## ScInAlN₃ in P3m1, No. 156, +0.5% biaxial strain in the (0001) plane
r2SCANh results
computed bandgap energy: 2.9 eV

## GeSi5 in Pmma
DFT (PBE) results
atomic volume: 21 Å^3/atom